According to RPBE, the Σ3 (112)[1-10] symmetric tilt CSL boundary in CsCl-type RuAl with Al substituted by Ag (one impurity atom per 0.87 nm²) (remark: not checked against measurements; a lower, rearranged form isn't counted) has an E_seg,min (from a substitutional site in bulk RuAl, negative if bound) of -0.59 eV.